Within r2SCAN+rVV10, monoclinic Nb2SeI6 in C2/c is found to have a V/N of 36.5 Å³ per atom.